Computed values

crystal  space group  theory  energy of formation [eV/atom]
Mg3TiO3N  P4/mmm  r2SCAN  -2.61
MgPd3O7  P-1  r2SCAN  -0.88